Calculated properties

compound & case & functional & surface energy [J/m²] \\
\hline
anti-NiAs-type niobium nitride & (10-10) facet, 7.7 Å film & DFT-PBE & 2.2 \\